DFT results

| formula | symmetry | case | functional | result |
|---|---|---|---|---|
| C₇H₇KO₆S | P-1 | - | r2SCAN+rVV10 | max. phonon frequency 3642 cm⁻¹; frequency of the uppermost LO branch as q → 0 3641 cm⁻¹; phonon band centre 975 cm⁻¹; first-moment Debye temperature 1871 K; largest phonon DOS gap 1213 cm⁻¹; phonon zero-point energy EZP 181.4 meV per atom |
| Ba3Bi2(PO4)4 | C2/c | - | r²SCAN | static relative permittivity 16 |
| MgCd₂ZnSe₄ | I-4 | - | r2SCAN+rVV10 | formation energy per atom -0.9 eV/atom |
| SrHgO2 | R-3m | at 600 K | r²SCAN | κL 5.7 W/mK; lattice contribution to thermal conductivity in the isotopically pure limit 5.7 W/mK; phonon thermal conductivity κph in grains of size 100 nm 3.8 W/mK; phonon thermal diffusivity Dph 2.9 mm²/s; isochoric heat capacity Cv 1.96 MJ/(m³ K); anharmonic phonon linewidth as a percentage of phonon frequency (weighted by heat capacity) 5.2 |